Calculated properties

polar orthorhombic ZrO2 (space group Pca2_1) with 3.12% of the cations replaced by Al and 1.56% of the anions replaced by H, zero pressure, one Zr31AlO63H SQS; r²SCAN+rVV10; ⟨ε^S⟩, static relative permittivity: 25.0; ε_a at fixed strain (static, long axis): 21.0; static relative permittivity ε_r along the b axis at constant strain: 26.7; static relative permittivity ε_r along the polar c-axis at constant strain: 27.1
clean Ru(0001), one impact of a neutral 25 eV Kr atom, normal incidence, impact parameters 0.77 Å to top-layer Ru and 1.30 Å to Ru at depth 2.0 Å, slab at 0 K, depth measured from the topmost host atom, positive inward; r²SCAN molecular dynamics (remark: one trajectory, not a mean); projectile nearest-neighbour distance after 1.3 fs: 4.27 Å; projectile nearest-neighbour distance after 9.8 fs: 3.64 Å; projectile nearest-neighbour distance after 18.4 fs: 3.00 Å; projectile nearest-neighbour distance after 27 fs: 2.38 Å; projectile nearest-neighbour distance after 36.1 fs: 1.82 Å; projectile nearest-neighbour distance after 40.6 fs: 1.70 Å
monoclinic HfO2 (space group P21/c), Pd on Hf's site, charge +2, spin 1, about C1 symmetry, nucleus: O with 3 Hf at 2.16 to 2.22 Å, 2.61 Å from the atom with the most spin; DD-PBE0 on HSE06 geometries; ¹⁷O hyperfine coupling (A_xx + A_yy + A_zz)/3: -22.9 MHz; axial component of the ¹⁷O hyperfine tensor, (A∥ − A_iso)/2: -59.4 MHz; ¹⁷O C_Q: -12.8 MHz; net spin within the atom's Voronoi cell: 0.769 electrons
LaCu2Si2 (space group I4/mmm); r²SCAN + spin-orbit coupling (remark: not checked against measurements); total EPC strength λ: 0.292; λ_tr along the a axis: 0.304; λ_tr,c: 0.299; logarithmic average phonon frequency ω_log: 19.2 meV
tetragonal P42/nmc ZrO2 with Nd substituting 6.25% of the cation sites and charge-compensating vacancies on 1.56% of the O sites, epitaxial constraint: polar phase (111), biaxial strain -2%, orientation of lowest energy for this phase, 1 SQS, Zr30Nd2O63; r²SCAN+rVV10; cell volume normalized per cation site: 33.74 Å^3; mean of the two in-plane normal stresses (positive in tension): -3.9 GPa
glassy In2O3, In atom (neighbours O at 2.07, 2.08, 2.12, 2.17 and 2.21 Å; nearest metal In at 3.12 Å; 2.23 Å from the defect) at an O vacancy (charge +2; the missing O was bonded to 3 In; nearest metals In at 2.0 Å, In at 2.1 Å, In at 2.2 Å, In at 3.4 Å and In at 3.6 Å); LAK on r²SCAN geometries (remark: such values missed their lab check, which had only other elements; a learned potential made the glass); indium-115 quadrupolar coupling C_Q: -145 MHz; asymmetry parameter of the nuclear quadrupole interaction: 0.20
low quartz (silica), C_Si-V_O complex, net magnetization 1 μB (q = -1), 0 μB (q = -2); DD-r²SCAN (remark: it has rearranged away from the named sites; such barriers missed their lab check, and real ones can be far lower); classical electron capture barrier at charge -1 from the configuration coordinate diagram: 0.01 eV; Marcus barrier for electron capture in charge state -1: 0.01 eV
(110)-oriented CuCl surface, reaction Cu* + Cl* + DME(g) → Cu vacancy + CuCl(DME)(g) (DME = 1,2-dimethoxyethane) at a top Cu atom (originally bonded to 3 Cl), 1.60 nm² surface cell; HSE06-D3(BJ)//r²SCAN+rVV10 (remark: not checked against measurements; the whole slab distorted, so it may not be the real surface); overall reaction energy per atom removed: 1.53 eV
aluminum (space group Fm-3m), interstitial H paired with Ru substituting for Al, 108-site cell, d_pair = 4.41 Å, 1 host neighbor in common, CN(H–Al) = 4; RPBE on rescaled r²SCAN geometries (remark: not checked against measurements); E_bind (> 0 attractive, < 0 repulsive): -0.006 eV
wurtzite AlN (space group P63mc), Sc on Al's site next to Zr on Al's site, charge 0, spin 1/2, about C1 symmetry, nucleus: Zr with 4 N at 2.04 to 2.12 Å, part of the defect and with the most spin; HSE06 (remark: hardly checked against measurements for such a metal; much of the isotropic part may be the PAW potential's error; the isotropic part is numerically unsure by about 3 MHz; the orbital term is left out, and may be large; the isotropic part lacks core polarization); ⁹¹Zr Fermi contact term A_iso: -37.0 MHz
gas-phase dissociation Co(EtCp)F⁻ → CoF⁻ + EtCp; ωB97M-V//ωB97X-D3(BJ) (remark: not checked against measurements); energy change on dissociation at 0 K: 3.26 eV
niobium disilicide (space group P6_222), Cd impurity, chemical potentials bounded by the elemental phases or spontaneous vacancy formation, competing compounds not considered; PBEsol on r²SCAN geometries (remark: the same calculation in r2SCAN missed its lab check); Q (V_Si mechanism, equilibrium, Nb-rich, from the most stable site): 2.52 eV; equilibrium activation energy for diffusion by the Si vacancy mechanism, relative to its most stable site (Si-rich limit): 3.51 eV
W(110)/amorphous HfO2/W(110) with an excess of 6.2 O atoms nm⁻², O atom (bonded to 4 Hf at 2.08 to 2.50 Å; 2.6 Å from the defect's centre; 3.7 Å into the amorphous HfO2 from the electrode's outer plane) at interstitial O (1.4 Å outside the electrode's outer plane) in a stack; LAK ΔSCF on r²SCAN geometries (remark: atoms' shifts narrowly missed their lab check; one small model of the interface; the stack has a lower, rebuilt form; the oxide's binding energies are probably too high); O 1s CEBE (zero at E_F, scale calibrated to one measured line): 531.41 eV
monoclinic zirconia, Se_O defect, 3-fold Zr-coordinated O site, mean distance 2.09 Å, total magnetic moment 0 μB for q = +4 and 1 μB for q = +3, metastable configuration for q = +4; HISS (remark: it has rearranged away from the named sites; one charge is never the lowest (negative U); such values missed their lab check); relaxation energy in charge state +4, from the equilibrium geometry of charge state +3: 2.40 eV; Huang–Rhys factor S for relaxation in charge state +4 from the geometry of charge state +3: 43; effective phonon energy at charge +4, +4/+3 configuration coordinate: 54 meV; relaxation energy in charge state +3, from the equilibrium geometry of charge state +4: 1.67 eV; Huang–Rhys factor S for relaxation in charge state +3 from the geometry of charge state +4: 71; effective phonon energy at charge +3, +4/+3 configuration coordinate: 21 meV
rhombohedral antimony telluride (space group R-3m), Pd_i defect; HSE06 (remark: a lower state may be missing; a further charge may be stable; this method missed its lab check); only thermodynamically stable charge state: 0.00 e
thermal Ni2Si ALD with the precursor Ni(PF3)4 followed by the co-reactant Si2H6 on nickel-terminated δ-phase Ni2Si(100) (lattice constants b < a < c), doses: 10 Pa for 2 s then 100 Pa for 10 s, with 5 s purges; a mean-field microkinetic model on rev-vdW-DF2 (worse than guessing on published processes) (remark: this model missed its lab check; growth from the precursor alone may be false; saturation is unsure, as dense layers rebuild the surface; unlimited, CVD-like growth from an endless supply of gas, off the film's composition; not yet steady); net Ni atom uptake per ALD cycle at 100 °C: 0.71 atoms/nm²; net Si atom uptake per ALD cycle at 100 °C: 1.4 atoms/nm²; net Ni atom uptake per ALD cycle at 200 °C: 0.49 atoms/nm²; net Si atom uptake per ALD cycle at 200 °C: 0.97 atoms/nm²; net Ni atom uptake per ALD cycle at 300 °C: 0.48 atoms/nm²; net Si atom uptake per ALD cycle at 300 °C: 0.96 atoms/nm²
amorphous indium-zinc oxide (1:2 In:Zn), O atom (bonded to 4 Zn; 3.55 Å from the defect) at interstitial H (charge -1; as a hydroxyl; nearest metals Zn at 2.5 Å, Zn at 2.7 Å, In at 2.8 Å, Zn at 2.8 Å and In at 3.1 Å); HSE06 on r²SCAN geometries (remark: such values missed their lab check; a learned potential made the glass; it may ionize in a larger cell; metals trap two of the electrons, and in HSE06 such forms are almost never as stable as charge +1; includes a lasting rearrangement of the glass); NQCC C_Q for ¹⁷O: -1.75 MHz
Si–C bond cleavage by HF in the low-k organosilicate cluster model Si(OH)F2-CH3 in aqueous solution, explicit solvation by 3 further H2O, 1 mol dm⁻³ etchant, by an associative mechanism; PBE0-D3(BJ)/SMD//B3LYP-D4 (remark: this method missed its lab check); ΔG(separated reactants → product complex) at 25 °C: -59.1 kJ/mol
Si nitride Si-N bond cleavage by HF2⁻ (Si(OH)3-NHSiH3 cluster, aqueous phase), explicit solvation by 6 further H2O, 1 mol dm⁻³ etchant, by an associative mechanism; PBE0-D3(BJ)/SMD//B3LYP-D4 (remark: this method missed its lab check; the change with temperature is unreliable; ωB97M-V's Si-N barriers are far below those from measured etch rates); log₁₀(k_TST/s⁻¹) per bond (80 °C, [etchant] = 1 M): 3.1
gaseous GeEtCl, name: chloro(ethyl)germanium; G0W0@ωB97X-D3(BJ)//ωB97X-D3(BJ) (remark: not checked against measurements); ionisation energy of occupied level 9, counted from the highest, degenerate levels grouped: 20.7 eV; ionisation energy of occupied level 10, counted from the highest, degenerate levels grouped: 24.3 eV; ionisation energy of occupied level 11, counted from the highest, degenerate levels grouped: 24.6 eV
ferroelectric lithium niobate (space group R3c), Pb_Nb defect; DD-RSH-CAM (remark: spin-orbit coupling matters here, and is left out; this method missed its lab check); transition level (-/+) above E_v: 2.06 eV; transition level (-/+) below E_c: 4.13 eV; transition level (3-/-) above E_v: 4.37 eV; transition level (3-/-) below E_c: 1.82 eV
p(2×2)-reconstructed Si(100) slab (initially adsorbate-free, tilted dimers) with Br added at a surface density of 3.4 nm⁻², recoil ejection of Br from the surface, bromine at the very top of the slab, attached through 1 Br–Si bond, recoiling perpendicularly outward, 0 K, 1.18 nm² cell; HSE06 on r²SCAN geometries (remark: the same calculation in r2SCAN missed its lab check on differences between elements' cohesive energies); vertical dissociation energy for removing a neutral bromine atom at fixed geometry: 3.56 eV
amorphous gallium-zinc oxide (1:1 Ga:Zn), H atom (of a hydroxyl; nearest O at 0.978 and 2.10 Å; its O has Zn at 2.05 Å (which has 4 O), Ga at 2.08 Å (5 O), Zn at 2.15 Å (4 O)) at interstitial H (charge +1; as a hydroxyl; nearest metals Zn at 2.4 Å, Ga at 2.4 Å, Zn at 2.4 Å, Ga at 2.6 Å and Zn at 3.0 Å); LAK on r²SCAN geometries (remark: such values missed their lab check, which had only other elements; a learned potential made the glass); ²H quadrupole coupling constant C_Q: 0.257 MHz; asymmetry parameter of the nuclear quadrupole interaction: 0.03
β-phase Ga2O3(010) surface after hydroxylation, with areal densities of 5.8 nm⁻² for terminal OH and 5.8 nm⁻² for bridging OH, reaction O-ZnMe* + H2O → O-Zn(OH)* + CH4 (co-reactant's ligand exchange; following O-H* + ZnMe2 → O-ZnMe* + CH4; the grafted Zn is bonded to one O and two OH of the surface), 1.37 nm² surface cell; transition-state theory on rev-vdW-DF2//r²SCAN+rVV10 (remark: r2SCAN+rVV10 missed its lab check on barriers); log₁₀ of the first-order rate constant for reaction from the adsorbed state, in s⁻¹, at 300 °C: 3.6; log₁₀ of the first-order rate constant for reaction from the adsorbed state, in s⁻¹, at 400 °C: 4.9